First-principles data

Calculations on GaIr2CaGe in P4/nmm with r²SCAN yield a density of 10.51 g/cm3, an E_hull (compound itself excluded from the hull) of -34 meV atom⁻¹, a cohesive energy of the solid of 5.34 eV/atom and an electronic density of states at the Fermi level N(E_F) of 0.35 per eV per atom.